Calculated properties

α-Al₂O₃ (R-3c, #167), complex formed by oxygen-site fluorine and oxygen-site carbon, charge +1, spin 1, about C1 symmetry, nucleus: C with 4 Al at 1.93 to 2.10 Å, part of the defect and with the most spin
functional: r2SCAN on HSE06 geometries
remark: the ground state is unsure
N↑ − N↓ in the atom's Voronoi cell: 1.417 electrons

O vacancy in the vicinity of the a-Al₂O₃/a-ZrO₂ interface, distance to interface 1 = 4.1 Å, in a-Al₂O₃, Al coordination number 3
functional: HSE06 hybrid DFT
remark: one site in one model; a nearby site is lower; a lower state of another sort isn't counted; includes a wider rearrangement of the stack; not converged with the cell's size; a lower structure may be missing; this method missed its lab check; includes rebonding
energy of the vertical +1 → +2 charge transition level measured from the valence band edge of amorphous ZrO₂: 2.31 eV
reorganization energy in the final charge state, q = +1 → +2: 1.87 eV
mass-weighted distortion ΔQ (+2/+1): 21.5 amu^½ Å

rock salt MgO, complex formed by a magnesium vacancy and magnesium-site gallium, defect charge +2, electron spin 3/2, point symmetry close to C_2v
functional: HSE06 hybrid DFT
total gallium spin population: 0.00 electrons
total magnesium spin population: -0.06 electrons
total oxygen spin population: 3.06 electrons

amorphous In-Ga mixed oxide with a molar In-to-Ga ratio of 2:1, In atom (neighbours O at 2.06, 2.11, 2.17, 2.18, 2.36 and 2.39 Å; nearest metal Ga at 3.16 Å; 2.43 Å from the defect) at interstitial H (charge +1; as a hydroxyl; nearest metals In at 2.4 Å, In at 2.4 Å, In at 3.0 Å, Ga at 3.1 Å and Ga at 3.1 Å)
functional: LAK on r2SCAN geometries
remark: such values missed their lab check, which had only other elements; a learned potential made the glass; the sign means little, as η is near 1
¹¹⁵In nuclear quadrupole coupling constant (C_Q): 289 MHz
electric-field-gradient (EFG) asymmetry η: 1

step Ru(acac)3* → Ru(CH₃C(O)CHC(CH₂)O)(acac)2* + H* on the (0001) face of ruthenium precovered by 15.7 Zn atoms per nm², 1.59 nm² cell, acac: acetylacetonate
functional: r2SCAN+rVV10//rev-vdW-DF2
remark: the same calculation in rev-vdW-DF2 missed its lab check on clean surfaces' barriers; it binds differently on the clean surface
transition-state destabilization relative to the clean surface, both energies referenced to the gas (positive = less stable): 4.20 eV

Si-substituted wurtzite Al₀.₇₅Sc₀.₂₅N (cation-site fraction 6.25%) with compensating cation vacancies (cation-site fraction 2.08%), (0001) film, -1% biaxial strain, Al₃₂Sc₁₂Si₃N₄₈ SQS cell, homogeneous polarization switching via the h-BN-like structure
functional: r2SCAN meta-GGA
remark: not checked against measurements
polarization switching barrier: 357.2 meV per formula unit
energy of the polarization-reversed state with respect to the starting state, for a fixed dopant arrangement: -1.1 meV per formula unit
switched charge density along c divided by two (P_s): 122.2 μC/cm²

In interstitial in a-Ta₅₀C₂₅N₂₅, initially placed in the largest voids and relaxed, averaged over sites
functional: r2SCAN meta-GGA
remark: this method missed its lab check; a learned potential made the glass; some hops don't start from their lowest state; single hops understate the barrier to diffusion
minimum single-hop barrier: 2.42 eV
saddle-point energy of the lowest-barrier hop relative to bulk In: 4.85 eV

the reaction Ni(CH2CHCH2)(Cp)* → Ni(CH2CHCH2)* + (Cp)* on Ni-terminated δ-Ni2Si(100) (axes b < a < c) precovered with 22.9 Ni per nm², 1.05 nm² cell
functional: optB88-vdW//rev-vdW-DF2
remark: the same calculation in rev-vdW-DF2 missed its lab check on clean surfaces' barriers; the program warned about an electronic state
E_a,app (from the gas-phase reactant): -3.58 eV

clean copper (110) surface, ordered monolayer of the thiol C6H6S (R-SH → RS* + ½ H2, R = phenyl), 3.19 × 10¹⁴ molecules/cm², 2 per cell
functional: BEEF-vdW on rev-vdW-DF2 geometries
remark: not checked against measurements
φ (uncoated substrate): 4.65 eV

the second intermediate in the aqueous cleavage of the Ge-N bond of GeF3-NHGe(OH)3 (a cluster model of the oxidised surface of a nitride of Ge) by H2O2 (keeping its O-O bond), 3 further explicit waters, etchant at 1 mol/L, associative path; at this point: adduct
functional: B3LYP-D4/C-PCM
Ge–N distance to the leaving group: 1.843 Å
Ge-O bond length (entering group): 1.808 Å
bond angle between the newly attached and departing groups: 121 degrees

m-HfO₂, complex formed by hafnium-site tin and oxygen-site carbon, charge -1, spin 1/2, on the O site with 4 Hf at a mean 2.20 Å, about C1 symmetry, nucleus: O with 4 Hf at 2.14 to 2.23 Å, 2.73 Å from the atom with the most spin
functional: DD-PBE0 on HSE06 geometries
remark: this charge is never the stable one
¹⁷O isotropic hyperfine coupling constant: -6.90 MHz
anisotropic part b of the ¹⁷O hyperfine interaction (A∥ = a_iso + 2b): -3.85 MHz
¹⁷O C_Q: -0.77 MHz
N↑ − N↓ in the atom's Voronoi cell: 0.023 electrons

(0001)-oriented β-Si₃N₄ with surface concentrations of 6.0 × 10¹⁴ OH/cm² and 6.0 × 10¹⁴ NH/cm², C atom (bonded to 3 H and C; C-C 1.53 Å; one of 2 alike) of intact adsorbed AlEt3, surface concentration Γ = 0.67 nm⁻²
functional: HSE06 ΔSCF on r2SCAN+rVV10 geometries
remark: its lab check passed, but had no case like this; the surface is metastable, as it has a lower form
E_B(C 1s) (adsorbate-free surface E_vac = 0, calibrated to one experimental line): 289.73 eV

anatase (TiO₂), titanium-site cobalt, charge 0, spin 1/2, about C2v symmetry, nucleus: O with 1 Co at 1.92 Å and 2 Ti at 1.92 Å, 1.92 Å from the atom with the most spin
functional: DD-PBE0 on HSE06 geometries
remark: a lower, rearranged state exists
¹⁷O isotropic hyperfine coupling constant: 0.45 MHz
anisotropic part b of the ¹⁷O hyperfine interaction (A∥ = a_iso + 2b): 2.28 MHz
N↑ − N↓ in the atom's Voronoi cell: -0.017 electrons

missing oxygen atom with 2 added hydrogen atoms near the Si(001)/Si₄O₅N₂ interface, 1.5 angstroms inside the Si₄O₅N₂ (amorphous) from interface 1
functional: HISS
remark: one site in one model; one charge is only metastable; the passivant doesn't stay bonded at the defect; the same calculation in HSE06 missed its lab check
(+2/0) charge transition level above the Si VBM: -0.16 eV

amorphous In-Zn mixed oxide with a molar In-to-Zn ratio of 1:3, Zn atom (bonded to 4 O at 1.88 to 2.19 Å), sample 6, generated by quenching, no defect introduced
functional: HSE06 on r2SCAN geometries
remark: such values missed their lab check; a learned potential made the glass
⁶⁷Zn quadrupolar coupling constant C_Q: 31.4 MHz

amorphous In-Ga-Zn oxide (In:Ga:Zn = 5:1:3), O atom (neighbours Zn at 1.97 Å (which has 4 O), In at 2.18 Å (5 O), In at 2.20 Å (6 O), In at 2.25 Å (6 O)), defect-free, quenched sample 5
functional: HSE06 ΔSCF on r2SCAN geometries
remark: not checked against measurements; a learned potential made the glass
ΔE_B(O 1s) with respect to the pristine-film O average: -0.19 eV